LDA gives Ge5S3Se2 (Immm) (remark: doubtful: it includes the strain energy of another functional's geometry) a ΔHf of -0.28 eV per atom.
rev-vdW-DF2 predicts that GaAlO₃ (Cmc2₁) has a ΔHf of -2.54 eV per atom.
RPA@r²SCAN gives TaRh₂B₄ (Immm) a ΔHf of -0.52 eV per atom.
HSE06 gives PdTe₅ (Cmmm) (remark: doubtful: it includes the strain energy of another functional's geometry) a ΔHf of -0.15 eV per atom.
PBEsol predicts that TaTi₂O₆ (P312) has a ΔHf of -2.96 eV per atom.
PBEsol predicts that SrSi₄O₉ (C2) has a ΔHf of -2.91 eV per atom.
PET-OMat-S (machine-learned potential) gives InGa₆P₄As₃ (R3m) a ΔHf of -0.34 eV per atom.
r²SCAN predicts that LaY₃As₄ (Cmmm) has a ΔHf of -1.83 eV per atom.